Calculated properties

formula, system, functional, remark, result
the gas-phase ligand exchange GeCl4 + SiH2Cl2 → GeHCl3 + SiHCl3, -, r2SCAN-D4//ωB97X-D3(BJ), not checked against measurements, singlet TS enthalpy relative to isolated reactants (T = 298 K) 149.5 kJ mol⁻¹
gas-phase reaction AlH2(CH3CH(CH3)O) → AlH2(CH3) + CH3CHO, -, optB88-vdW//PBE0-D3(BJ), the same calculation in ωB97M-V missed its lab check on main-group barriers; the saddle lies below the separated products, activation enthalpy at 298 K (one step) 139.8 kJ mol⁻¹
gas-phase reaction GeH3(tBu) → GeH4 + Me2C=CH2, -, PBE0-D3(BJ), not checked against measurements, enthalpy of activation at 298 K (one step) 381.0 kJ mol⁻¹; one-step activation entropy at 298 K and 1 bar 3 J/(mol K)
gas-phase reaction Al(N(CH3)2)2(MeCp) → Al(cyclo[C(CH2)CHCHCHCH])(N(CH3)2) + HN(CH3)2, -, r2SCAN+rVV10//PBE0-D3(BJ), the same calculation in ωB97M-V missed its lab check on main-group barriers; the saddle lies below the separated products, activation enthalpy at 298 K (one step) 126.4 kJ mol⁻¹
gas-phase reaction SiCl3OCH3 → SiHCl3 + HCHO, -, CCSD(T)//PBE0-D3(BJ), the same calculation in ωB97M-V missed its lab check on main-group barriers, activation enthalpy at 298 K (one step) 346.4 kJ mol⁻¹
insertion reaction SiH3CH3 + SiH2 → CH3SiH2SiH3 in the gas phase, -, r2SCAN-D4//ωB97X-D3(BJ), the same calculation in ωB97M-V missed its lab check on activation energies, singlet TS enthalpy relative to isolated reactants (T = 298 K) -84.8 kJ mol⁻¹
gas-phase reaction ScCp3 + HF → ScCp2F + CpH, -, CCSD(T)//PBE0-D3(BJ), not checked against measurements; the reactants first form a complex; the barrier from the reactants' complex may be much higher, one-step activation enthalpy at 298 K relative to the separated reactants -46.7 kJ mol⁻¹
gas-phase reaction TiCp2Me2 + H2O → TiCp2Me(OH) + CH4, -, ωB97M-V//PBE0-D3(BJ), not checked against measurements; the barrier from the reactants' complex may be much higher, "one-step activation enthalpy at 298 K relative to the separated reactants 89.9 kJ mol⁻¹; ΔG‡ (298 K, 1 bar), one step, relative to separated reactants 139 kJ mol⁻¹; ΔG‡ (500 K, 1 bar), one step, relative to separated reactants 172 kJ mol⁻¹; ΔG‡ (700 K, 1 bar), one step, relative to separated reactants 206 kJ mol⁻¹"
oxygen-transfer redox reaction Ru(C6H6)(g) + N2O(g) → RuO(C6H6)(g) + N2(g), -, PBE0-D3(BJ)//ωB97X-D3(BJ) (ωB97X-V for some structures), the same calculation in ωB97M-V missed its lab check on activation energies, singlet TS enthalpy relative to isolated reactants (T = 298 K) -12.8 kJ mol⁻¹
gas-phase reaction CoCp(CO)2 + Si(NH2)4 → Co(NH2)(CO)2 + Si(NH2)3(cyclo[CHCHCHCHCH]), second reactant: a molecular model of an amino group; surface modeled: silicon nitride, ωB97M-V//ωB97X-D3(BJ), "not checked against measurements; the saddle lies below the separated products; another of the model's groups binds in the highest saddle, which may lie too low", singlet TS enthalpy relative to isolated reactants (T = 298 K) 170.1 kJ mol⁻¹
the gas-phase reaction Ru(C2H5)Cp(CO) + B(OH)(OSiH3)2 → RuH(OB(OSiH3)2)(C2H5)Cp(CO), second reactant: a molecular model of boron's hydroxyl; surface modeled: silica, ωB97M-V//ωB97X-D3(BJ), not checked against measurements, singlet TS enthalpy relative to isolated reactants (T = 298 K) 82.3 kJ mol⁻¹
gas-phase reaction HfI4 + SiH3NHSiH3 → Hf(N(SiH3)2)I3 + HI, second reactant: a molecular model of an imide bridge; surface modeled: silicon nitride, ωB97M-V//ωB97X-D3(BJ), "not checked against measurements; another of the model's groups binds in the highest saddle, which may lie too low", singlet TS enthalpy relative to isolated reactants (T = 298 K) 59.6 kJ mol⁻¹
the gas-phase reaction Si(iBu)(NMe2)3 → SiH(NMe2)3 + Me2C=CH2, -, ωB97M(2)//PBE0-D3(BJ), not checked against measurements, enthalpy of activation at 298 K (one step) 314.3 kJ mol⁻¹
gas-phase reaction SiH3CH3 → CH4 + SiH2, -, ωB97M-V//PBE0-D3(BJ) in PySCF, this method missed its lab check on main-group barriers, activation enthalpy at 298 K (one step) 301.4 kJ mol⁻¹
gas-phase reaction AlF3 + H2O2 → Al(OOH)F2 + HF, -, PBE0-D3(BJ)//ωB97X-D3(BJ), the same calculation in ωB97M-V missed its lab check on activation energies; the saddle lies below the separated products, singlet TS enthalpy relative to isolated reactants (T = 298 K) -3.4 kJ mol⁻¹
abstraction reaction InF3 + H → InF2 + HF in the gas phase, -, CCSD(T)//ωB97X-D3(BJ), "the same calculation in ωB97M-V missed its lab check on activation energies; its basis overbinds saddles with such heavy atoms, so the barrier is probably too low", "Δ‡H at 298 K (doublet PES, referenced to separated reactants) 3.9 kJ mol⁻¹"
gas-phase reaction Ru(tmm)(CO)2 + SiH3NHSiH3 → RuH(N(SiH3)2)(tmm)(CO)2, second reactant: a molecular model of an imide bridge; surface modeled: silicon nitride; tmm: trimethylenemethane, PW6B95-D3(BJ)//ωB97X-D3(BJ), not checked against measurements; the saddle lies below the product, singlet TS enthalpy relative to isolated reactants (T = 298 K) 73.0 kJ mol⁻¹
gas-phase reaction Zn(OEt)2 + NH3 → Zn(NH2)(OEt) + EtOH, -, ωB97M(2)//PBE0-D3(BJ), not checked against measurements; the saddle lies below the separated products; the reactants first form a complex; the barrier from the reactants' complex may be much higher, one-step activation enthalpy at 298 K relative to the separated reactants -3.3 kJ mol⁻¹
gas-phase reaction Ru(EtCp)2 + H2 → Ru(EtCp)H + EtCpH, -, ωB97M(2)//PBE0-D3(BJ), not checked against measurements; the saddle lies below the separated products; oxidative addition wasn't searched, one-step activation enthalpy at 298 K relative to the separated reactants 296.3 kJ mol⁻¹
the gas-phase reaction MoO2Br2 + Si(CH3)(OSiH3)3 → MoO(OSi(OSiH3)3)(CH3)Br2, second reactant: a molecular model of a methyl; surface modeled: a low-k organosilicate, PBE0-D3(BJ)//ωB97X-D3(BJ) (ωB97X-V for some structures), "not checked against measurements; another of the model's groups binds in the highest saddle, which may lie too low", singlet TS enthalpy relative to isolated reactants (T = 298 K) 124.0 kJ mol⁻¹
the gas-phase reaction TiMe4 + NH3 → TiMe3(NH2) + CH4, -, PBE0-D3(BJ), not checked against measurements; the barrier from the reactants' complex may be much higher, "one-step activation enthalpy at 298 K relative to the separated reactants 45.0 kJ mol⁻¹; entropy change from separated reactants to the transition state of one step (298 K, 1 bar) -148 J/(mol K)"
the gas-phase reaction SiH2(NHtBu)2 + H2O → SiH(NHtBu)2(OH) + H2, -, ωB97M(2)//PBE0-D3(BJ), not checked against measurements; the barrier from the reactants' complex may be much higher, one-step activation enthalpy at 298 K relative to the separated reactants 124.2 kJ mol⁻¹
gas-phase reaction Ti(CH3)2Cp2 → Ti(CH2)Cp2 + CH4, -, CCSD(T)//PBE0-D3(BJ), the same calculation in ωB97M-V missed its lab check on main-group barriers, activation enthalpy at 298 K (one step) 112.7 kJ mol⁻¹
the gas-phase reaction TaO(OiPr)3 → TaO(OH)(OiPr)2 + propene, -, CCSD(T)//PBE0-D3(BJ), not checked against measurements, enthalpy of activation at 298 K (one step) 247.3 kJ mol⁻¹
the gas-phase reaction Ru(EtCp)(dmpd) + Si(OH)(NH2)3 → Ru(OSi(NH2)3)(EtCp) + Hdmpd, "second reactant: a molecular model of a silanol on nitride; surface modeled: silicon nitride; Hdmpd: 2,4-dimethyl-1,3-pentadiene, dmpd: 2,4-dimethylpentadienyl", ωB97M-V//ωB97X-D3(BJ), "not checked against measurements; the saddle lies below the separated products; part of the path wasn't followed, so the barrier may be higher", singlet TS enthalpy relative to isolated reactants (T = 298 K) 78.8 kJ mol⁻¹
gas-phase reaction HfH4 + H2S → HfH3(SH) + H2, -, ωB97M(2)//PBE0-D3(BJ), not checked against measurements; the reactants first form a complex; the barrier from the reactants' complex may be much higher, one-step activation enthalpy at 298 K relative to the separated reactants -24.9 kJ mol⁻¹
the gas-phase abstraction MoOF4 + CH3 → MoOF3 + CH3F, -, PBE0-D3(BJ)//ωB97X-D3(BJ), the same calculation in ωB97M-V missed its lab check on activation energies, "Δ‡H at 298 K (doublet PES, referenced to separated reactants) 25.1 kJ mol⁻¹"
the gas-phase abstraction MoBr4 + CH3 → MoBr3 + CH3Br, -, ωB97M-V//ωB97X-D3(BJ), this method missed its lab check on activation energies, enthalpy change from separated reactants to the quartet-path TS at 298 K 24.8 kJ mol⁻¹
gas-phase reaction H2O + cyclo[OSiH2OSiH2OSiH2] → HOSiH2OSiH2OSiH2OH, second reactant: a molecular model of a siloxane ring of three Si; surface modeled: silica, PBE0-D3(BJ)//ωB97X-D3(BJ), not checked against measurements, singlet TS enthalpy relative to isolated reactants (T = 298 K) 96.8 kJ mol⁻¹
gas-phase ligand exchange Ru(C2H5)Cp(CO)2 + AlI3 → RuCpI(CO)2 + Al(C2H5)I2, -, PBE0-D3(BJ)//ωB97X-D3(BJ), not checked against measurements, singlet TS enthalpy relative to isolated reactants (T = 298 K) 13.2 kJ mol⁻¹
gas-phase reaction Nb(CH3O)5 → Nb(CH3O)3(HCHO) + CH3OH, -, RPBE//PBE0-D3(BJ), the same calculation in ωB97M-V missed its lab check on main-group barriers, activation enthalpy at 298 K (one step) 164.6 kJ mol⁻¹
gas-phase abstraction from SiH2(CH3)2 by OH to form SiH2(CH2)(CH3) and H2O, -, ωB97M-V//ωB97X-D3(BJ), this method missed its lab check on activation energies, "Δ‡H at 298 K (doublet PES, referenced to separated reactants) 3.5 kJ mol⁻¹"